Computed values

Crystal	Space group	Case	expt.	Theory	Remark	Result
InAl3N3As	R3m	-	-	HSE12s+SOC	-	density of states within about 0.2 eV of the Fermi level 0.071 states/eV per atom
ordered Ga0.2Al0.8N	R3m, No. 160	-	-	PBEsol	-	birefringence (extraordinary less ordinary index) -0.003
CuGeP2	I-42d, No. 122	-	-	MS0	-	volume 18.5 Å³/atom
BiHgBaH	P4/nmm, No. 129	-	-	mBEEF	-	density of states within about 0.2 eV of the Fermi level 0.202 states/eV per atom
Cd2Zn4TeSSe4	P1	-	-	HSE06	doubtful: it includes the strain energy of another functional's geometry	energy of mixing from CdZn2SSe2 and CdZn2TeSe2 in the Cm structure 6.929 meV/atom
ZnZrIrNi	F-43m	on the lattice of MgZrIrNi	-	r²SCAN	doubtful	spin polarisation near the Fermi level -19.40 %; largest spin moment on one atom 0.343 μB
CuLuO2	P63/mmc, No. 194	-	-	optB88-vdW	-	mean electron mass 0.61 m_e
Ni4SrO8	R-3m, No. 166	-	-	HSE06	-	computed band gap 1.52 eV
SnZnO2	I4mm, No. 107	-	-	PBEsol	-	highest zone-centre vibration of the computed cell 604.1 cm⁻¹
AlWTiC	P-3m1, No. 164	-	-	PBEsol	-	density of states within about 0.2 eV of the Fermi level 0.339 states/eV per atom; shear modulus (Hill average) 122.3 GPa; Young's modulus (Hill average) 296.9 GPa; elastic constant C11 306.9 GPa; elastic constant C12 54.28 GPa; elastic constant C13 132.3 GPa
Ga2S3	Imm2, No. 44	-	Ga2S3 (Cc): band gap = 3.2 eV	GW (G0W0@r2SCAN)	-	computed band gap 3.07 eV
ZrS2	R-3m	at 2 GPa	-	vdW-DF-C09	-	volume 21.3 Å³/atom
Co3Fe6SiGe2	C2/m, No. 12	-	-	PBEsol	doubtful: it relaxed to a cell whose proportions differ from the given one's by over 8%	energy of formation -0.20 eV/atom
Li2SiS3	Cmc21, No. 36	-	-	GW (G0W0@HSE06)	-	computed smallest direct gap 5.434 eV
HgSbO2I	P21/m, No. 11	-	-	HSE06+D3	-	volume 24.0 Å³/atom
MgZrIrAl	F-43m	on the lattice of MgZrIrIn	-	HSE06	-	computed smallest direct gap 1.782 eV